Calculated properties

We ran PBE+D3(BJ) on CdSiNSb (space group P3m1) and found that its cell volume per atom is 20.9 Å^3/atom.
We ran DFT-PBEsol on GeSi₂O₆ (space group C222) ((010)-plane biaxial strain: +2%) and found that its strain energy per atom is 6.146 meV per atom and its average in-plane normal stress (+ tensile, − compressive) is 3.517 GPa.
We ran optB88-vdW on Mn3FeSi4 (space group R3) and found that its density of states N(E) averaged over approximately EF ± 0.2 eV is 0.757 states/eV per atom, its spin polarization near the Fermi level is -44.66 % and its largest on-site spin moment is 0.779 μB.
We ran DFT (LDA) on ordered Ge₀.₇₅Si₀.₂₅ (space group P6̄m2) (uniaxial strain ∥ [0001]: -1.5%) and found that its lowest zone-center optical phonon frequency (negative if imaginary) is 48.85 cm^-1.
We ran DFT (LDA) on Sc2GaAlO6 (space group R3) (+1.5% biaxial strain in the (0001) plane) (remark: doubtful) and found that its hole effective mass mh* harmonically averaged over directions is 1.145 m_e.
We ran DFT (LDA) on pyrochlore indium germanate ((001)-plane biaxial strain: -2%) (remark: doubtful) and found that its hole effective mass mh* harmonically averaged over directions is 1.077 m_e.
When α-LiH₂N (space group I4̄) ((110)-plane biaxial strain: -1.5%) is calculated with HSE06@PBE, the calculated lowest direct bandgap is 5.066 eV.
We ran DFT-r2SCAN on CdZnSc4O8 (space group F-43m) and found that its average electron effective mass is 0.41 m_e.